Calculated properties

Q: What does PBE0-D3(BJ) give for the gas-phase reaction Ga(OtBu)3 → Ga(OH)(OtBu)2 + Me2C=CH2 (remark: not checked against measurements)?
A: The activation enthalpy at 298 K (one step) is 235.8 kJ/mol and the activation entropy at 298 K and 1 bar (one step) is 26 J/(mol K).